Calculated properties

compound; symmetry; system; functional; remark; result
wurtzite GaN; P63mc; In on Ga's site next to a vacancy of Ga, charge -1, spin 1, about Cs symmetry, nucleus: Ga with 4 N at 1.92 to 1.96 Å, 1.92 Å from the atom with the most spin, mean of 2 alike; PBEsol on HSE06 geometries; -; "⁶⁹Ga quadrupole coupling constant 12.7 MHz; spin density integrated over the atom's Voronoi cell -0.002 electrons"
polar Pca2₁ ZrO2 containing Nd on 6.25% of cation sites together with compensating O-site vacancies on 1.56% of O sites; -; lattice-matched to the polar phase's (001) plane under +2% biaxial strain, own minimum-energy orientation, cation disorder from a single Zr30Nd2O63 SQS; HSE06 on r2SCAN+rVV10 geometries; "not checked against measurements; 4f levels left out"; "highest occupied state relative to that of the polar Pca2_1 film (anion alignment) -0.02 eV; lowest unoccupied level relative to that of the polar Pca21 film, aligned at the anions 0.06 eV"
carbon (C); Fd-3m, #227; N_C–As_C center, charge +1, spin 1/2, about Cs symmetry, nucleus: As with 1 N at 1.71 Å and 3 C at 1.77 to 1.78 Å, part of the defect, 2.71 Å from the atom with the most spin; r2SCAN on HSE06 geometries; -; "quadrupole coupling constant e²qQ/h of ⁷⁵As 110 MHz; spin density integrated over the atom's Voronoi cell 0.004 electrons"
disilicon dinitride oxide (Si2N2O); Cmc21, #36; B_Si–Al_Si center, charge 0, spin 1, about C1 symmetry, nucleus: Si with 1 O at 1.62 Å and 3 N at 1.70 to 1.77 Å, 1.77 Å from the atom with the most spin; HSE06; the isotropic part lacks core polarization; "eigenvalue of A(²⁹Si) closest to zero 14.4 MHz; ²⁹Si hyperfine parameter A_2 (principal values ordered by magnitude) 14.5 MHz; ²⁹Si principal hyperfine coupling constant of largest magnitude 14.8 MHz"
amorphous In-Ga-Zn oxide (In:Ga:Zn = 3:1:1); -; O atom (bonded to 1 In, 1 Ga and 1 Zn at 1.82 to 2.11 Å), defect-free, quenched sample 7; r²SCAN; "such values missed their lab check; a learned potential made the glass"; "¹⁷O C_Q 5.17 MHz; EFG asymmetry parameter η 0.85"
F-terminated m-HfO2(-111) (18.3 F nm⁻²); -; ligand transfer F* + AlCl2(CH3) → Cl* + AlFCl(CH3), which hands Cl to a top Hf atom (originally bonded to 5 F and 3 O), simulation cell with a 1.31 nm² cross-section parallel to the surface; rev-vdW-DF2//r2SCAN+rVV10; "r2SCAN+rVV10 missed its lab check on barriers; a higher saddle may lie on the way; a lower path may exist; other bonds change too; the barrier may be largely the molecule's release from another site; the starting site has a lower form; the surface is metastable, as it has a lower form"; "energy barrier from the adsorbed state 1.49 eV; transition-state energy relative to the separated reactants 0.40 eV; energy barrier of the back reaction from an intermediate 0.15 eV"
hydroxylated α-cristobalite SiO2(101) (single silanols, 4.9 OH/nm²); -; band of the torsion of OH bonded to Hf (one mode per cell) at the reacting site before the step Hf-O-H* + ZnEt2 → Hf-O-ZnEt* + C2H6 (earlier: HfCl4 binds at O-H and loses Cl as HCl, then H2O replaces the grafted group's Cl with OH, releasing HCl (three times)), cell covering 1.6 square nanometres; r2SCAN+rVV10; less sure, as it couples to atoms that were held; portion of the band attributable to the stated motion 76 %
heavily doped InGaZnO4 (R3m) in which 1.4×10²¹ antimony atoms per cm³ replace 11.1% of the zinc atoms; -; layered Ga/Zn ordering, periodically repeated neutral impurities of C_s symmetry, r2SCAN lattice of the pure host crystal, spin-orbit coupling not included; r²SCAN; "not checked against measurements; another form is close in energy, and other methods may prefer it"; "relative band velocity at E_F (doped/undoped, with the dopant-array band-folding correction) 0.90; Bloch spectral weight of the unfolded band at the Fermi level E_F 80 %; Sb-projected weight of the band at E_F 3.9 %; pre-doping band weight on the replaced atom at E_F 0.8 %"
amorphous In-Ga-Zn oxide (In:Ga:Zn = 1:2:1); -; "Ga atom (bonded to 4 O; to 5 O without the defect; 2.28 Å from the defect) at an O vacancy (charge +2; the missing O was bonded to 1 In, 2 Ga and 1 Zn; nearest metals In at 2.2 Å, Ga at 2.3 Å, Ga at 2.3 Å, Zn at 2.4 Å and Ga at 3.2 Å)"; LAK on r2SCAN geometries; "such values missed their lab check; a learned potential made the glass; includes a lasting rearrangement of the glass"; C_Q (e²qQ/h) of ⁷¹Ga -9.8 MHz
atomistic model 4 of SiO2 on the basal planes of 4H-SiC; -; "regular C-C bond with added F (charge +1; 0.2 Å into the 4H-SiC from the interface at the Si face (0001) of 4H-SiC; nearest its centre are C at 1.0 Å, C at 1.6 Å and C at 1.9 Å) in a stack"; PBEsol on HSE06 geometries; "atoms' shifts narrowly missed their lab check; one small model of the interface; the passivant doesn't stay bonded at the defect; a bond of the stack has broken; the named bond stays whole, and another breaks"; defect-induced Si 2p BE shift in the initial-state approximation (one atom, 4.4 Å from the defect center) 0.17 eV
initially bare InP(110), after adsorbing 2.7 Br per nm²; -; 1.47 nm² cell; r2SCAN+rVV10; "a rebuilt layer, which a real surface needn't reach; this method missed its lab check on level shifts"; E_vac(modified) − E_vac(unmodified), each relative to the potential deep in the slab 0.89 eV
amorphous In-Ga mixed oxide with a molar In-to-Ga ratio of 2:1; -; "O atom (bonded to 3 In and 1 Ga; 3.72 Å from the defect) at interstitial H (charge +1; as a hydroxyl; nearest metals In at 2.3 Å, In at 2.6 Å, In at 2.7 Å, In at 2.7 Å and Ga at 3.0 Å)"; r²SCAN; "not checked against measurements; a learned potential made the glass; without the cell's charged background, about 0.2 eV higher per unit of positive charge; with the core hole its sign may differ"; "initial-state chemical shift of the O 1s binding energy from its mean in the defect-free film 0.19 eV; O 1s binding energy shift in the initial-state approximation, relative to the same atom without the defect 0.22 eV"
the gas-phase protolysis Hf(CH3O)I3 + CH3OH → Hf(CH3O)2I2 + HI; -; -; transition-state theory with Eckart tunneling on PBE0-D3(BJ)//ωB97X-D3(BJ); the same calculation in ωB97M-V missed its lab check on rates; "log10(k_∞/cm³ molecule⁻¹ s⁻¹) at 100 °C -15.2; log10(k_∞/cm³ molecule⁻¹ s⁻¹) at 200 °C -14.9; log10(k_∞/cm³ molecule⁻¹ s⁻¹) at 300 °C -14.8; log10(k_∞/cm³ molecule⁻¹ s⁻¹) at 400 °C -14.6"
silicon-I; -; Si_i–Bi_Si center, ground-state configuration in each charge state; DD-r2SCAN; -; "V_rel (q = 0) 27.2 Å3; (dE_f/dε_∥)_min over orientations, (001) biaxial strain, tension positive, q = 0 -327 meV/%; maximum dE_f/dε over defect orientations for biaxial tensile strain in the (001) plane, charge state 0 17 meV/%; minimum ∂E_form/∂ε over orientations, uniaxial tension along [110] with lateral relaxation, charge state 0 -197 meV/%; strain derivative of the defect formation energy for uniaxial stress along [110] (tensile strain positive), charge state 0, maximum over defect orientations 9 meV/%"
CH3CH2OH* → CH2CH2OH* + H* step on the (0001) facet of Ru precovered with 0.6 p-cymene per nm²; -; 1.59 nm² cell, cymene: p-cymene; RPBE//rev-vdW-DF2; any barrier to entering the layer is left out; E_a,app (from the gas-phase reactant) 0.98 eV
gaseous Ge(OH)(dmamp); -; name: (1-dimethylamino-2-methyl-2-propoxo)(hydroxo)germanium; binary-encounter-Bethe (BEB) theory on G0W0 levels//ωB97X-D3(BJ); not checked against measurements; "electron-impact total ionization cross section (TICS) at 70 eV 27.1 Å²; electron-impact total ionization cross section (TICS) at 100 eV 26.5 Å²; electron-impact total ionization cross section (TICS) at 200 eV 21.1 Å²; electron-impact total ionization cross section (TICS) at 500 eV 12.4 Å²; electron-impact total ionization cross section (TICS) at 1000 eV 7.55 Å²"
interstitial H in amorphous SnO2; -; mean over sites, Fermi level at the conduction band minimum, against ½H2; HSE06 (relaxed in HSE06); "a learned potential made the glass; not checked against measurements"; "formation energy in charge state +1 -1.44 eV; formation energy in charge state -1 (hydride configurations only for charge -1) 1.54 eV"
the reaction Ru(chd)(CO)3* → Ru(CO)3* + chd* on Al-terminated RuAl(100) precovered with 22.3 Ru per nm²; -; 1.61 nm² cell, chd: 1,3-cyclohexadiene; RPBE//rev-vdW-DF2; "the barrier may be too high, as the path starts above the reactants' lowest state; the program warned about an electronic state; the search may have missed a lower arrangement of the layer"; E_a,app (from the gas-phase reactant) -2.28 eV
fluorite calcium fluoride; -; H_i–H_i center, charge 0, D3d symmetry, local vibrational mode: the highest of 3, mainly a stretch of H-H; r²SCAN; -; "anharmonic fundamental wavenumber without mode coupling 4338 cm⁻¹; anharmonic v = 0 → 2 transition wavenumber 8462 cm⁻¹; anharmonically corrected fundamental band position after exchange of both H for D 3113 cm⁻¹; anharmonicity-corrected H/D isotopic wavenumber ratio 1.394; percentage change in wavenumber from harmonic to anharmonic -4.6 %"
AlN(10-10), with one F on each top Al and one H on each top N; -; "Cl atom (bonded to Al of the surface; accepting an H bond from N) of reacted BCl3 (split into BCl2F (with F from the slab, with no bond to the surface) and Cl (on Al)), adsorbed at a surface density of 1.08 × 10¹⁴ per cm²"; r2SCAN on r2SCAN+rVV10 geometries; other products may be lower; "atoms-in-molecules (AIM) charge on Cl in the ground state -0.79 e; atoms-in-molecules (AIM) charge on Cl with the core vacancy present and its charge counted 0.02 e; number of electrons gained by the adsorbate on core-hole formation from Bader analysis, which overestimates the charge transfer 0.16"
an intermediate of the gas-phase ligand exchange Ti(CH3)3Br + Al(CH3)3 → Ti(CH3)4 + Al(CH3)2Br; -; singlet, with both the old and the new bonds, off the path; ωB97X-D3(BJ); -; "length of the Ti–Br bond that is cleaved in the reaction 2.66 Å; Ti–Br Mayer BO (bond cleaved in the reaction) 0.55; length of the Al–C bond that is cleaved in the reaction 2.04 Å; Al–C Mayer BO (bond cleaved in the reaction) 0.74; Ti–C separation for the bond created by the reaction 2.48 Å; Ti-C MBO (bond formed on reaction) 0.43"
molybdenum (Mo); Im-3m, #229; substitutional-interstitial Si-N pair (Si on the Mo site), 108-site supercell, pair separation 3.53 Å, 2 common host neighbors, N coordinated by 6 Mo; r²SCAN; "not checked against measurements; the interaction reaches far, so further shells and periodic images may matter"; binding energy E_b (positive values indicate an attractive interaction) 0.105 eV
amorphous In-Zn mixed oxide with a molar In-to-Zn ratio of 5:1; -; "In atom (bonded to 6 O; 3.09 Å from the defect) at interstitial H (charge -1; as a hydroxyl; nearest metals Zn at 2.5 Å, In at 2.6 Å, In at 2.6 Å, In at 2.7 Å and In at 3.1 Å)"; HSE06 on r2SCAN geometries; "such values missed their lab check, which had only other elements; a learned potential made the glass; it may ionize in a larger cell; metals trap two of the electrons, and in HSE06 such forms are almost never as stable as charge +1; includes a lasting rearrangement of the glass"; indium-115 quadrupolar coupling C_Q -301 MHz
initially bare amorphous InGaZnO4, after adsorbing 7.7 HCl per nm²; -; removal of one surface atom as InCl3(g), 1.16 nm² cell; RPBE//r2SCAN+rVV10; "not checked against measurements; a rebuilt layer, which a real surface needn't reach; an upper bound; one patch of a glass that a learned potential made"; energy of removal at the most favourable site found, using surface ligands where any are needed 1.89 eV